TASK run on N vacancy in the near-interface region of a SiO2/Si3N4 heterostructure, 3.1 Å into the amorphous Si3N4 from interface 1, at a site bonded to 3 Si (remark: one site in one model; not converged with the cell's size; the same calculation in HSE06 missed its lab check) finished: E(-1/-3) − EV, with EV of amorphous Si3N4 = 3.09 eV
TASK run on an N vacancy near the interface of amorphous Al2O3 on amorphous Si3N4, 0.2 Å into the amorphous Si3N4 from interface 2, at a site bonded to 2 Al + 2 Si (remark: one site in one model; a metastable level in HSE06; the same calculation in HSE06 missed its lab check) finished: E(+1/0) − EV, with EV of amorphous Si3N4 = 1.46 eV